DFT results

Cu (Fm-3m), Sb impurity on the (100) surface, Sb embedded in the topmost layer midway between steps, replacing one Cu, Sb–Sb spacing 7.6 Å parallel to the steps, which run along [011] between 11.4 Å terraces on non-reconstructed vicinal (9 -1 1) by DFT-PBEsol (remark: converged only to about 0.04 eV) → change in the work function from the clean surface's 0.01 eV
interstitial H near the interfaces of Hf0.5Zr0.5O2 over SiO2 on Si(001), depth 2.3 Å in the amorphous Hf0.5Zr0.5O2, from interface 2 (the first interface between SiO2 and Hf0.5Zr0.5O2), 1 O neighbours in charge state +1, 2 Hf in charge state -1 by DFT-HSE06 (remark: one site in one model; includes a wider rearrangement of the stack; not converged with the cell's size; this method missed its lab check; includes rebonding) → mass-weighted displacement ΔQ between the charge states (+1/-1) 21.6 amu^½ Å